BN (#216), oxygen-for-nitrogen substitution (ON), charge 0, spin 1/2, about Td symmetry, nucleus: B with 4 N at 1.56 to 1.57 Å, 2.56 Å from the atom with the most spin, mean of 12 alike by r2SCAN on HSE06 geometries (remark: this charge is never the stable one; may not be the lowest state of this charge; not fully relaxed; the cell is far too small for this state) -> ¹¹B nuclear quadrupole coupling eQV_zz/h 0.17 MHz, ∫(ρ↑ − ρ↓) dV over the atom's Voronoi cell 0.010 electrons